| compound | space group | functional | energy of formation [eV/atom] |
|---|---|---|---|
| TiCrN2 | P-6, #174 | GGA-PBEsol | -1.01 |
| Y3Sc2InN6 | Cm, #8 | PET-MAD-S 1.6 (machine-learned potential) | -1.71 |